Computed values

When Ba3O9SnTi2 [Cmmm] (+2.4% uniaxial strain parallel to [100]) is calculated with HSE03, the computed E_g is 3.4 eV.
We ran PBE on GeIrRuSi [P4mm] ((001) biaxial strain, ε = +0.5%) and found that its computed E_g is 0.0 eV.
We ran HSE06@PBE on Mo2O12STe [I4mm] and found that its computed E_g is 2.7 eV.
We ran PBE+D3(BJ) on Ca2CdH8Sn [P4mm] and found that its computed E_g is 0.0 eV.
We ran HSE06@PBE on S2Se2SnZr [P3m1] (-1% uniaxial strain parallel to [1-100]) and found that its computed E_g is 1.2 eV.
We ran PBE on Al3AsIn3P5 [Pmm2] and found that its computed E_g is 1.2 eV.
When GeS3SeSn [P3m1] is calculated with r²SCAN+D3(BJ) (remark: doubtful: the gap is so narrow that the bands may be crossed or inverted), the computed E_g is 0.1 eV.
We ran GW (G0W0 from PBE) on zinc-blende ZnSe [F-43m] and found that its computed E_g is 1.8 eV. Experimentally, it has a band gap of 2.6 eV (0 K).